Computed values

aluminium nitride (AlN), (B_Al + N_i) complex, charge 0, spin 1/2, about Cs symmetry, nucleus: N with 1 N at 1.36 Å and 3 Al at 1.88 to 1.94 Å, 1.36 Å from the atom with the most spin | DD-PBE0 on HSE06 geometries | isotropic ¹⁴N hyperfine coupling a: 4.76 MHz | axial ¹⁴N hyperfine coupling b (A∥ = a + 2b): 13.5 MHz | quadrupole coupling eQVzz/h of ¹⁴N: -3.57 MHz | net spin on the atom (in its Voronoi cell): 0.242 electrons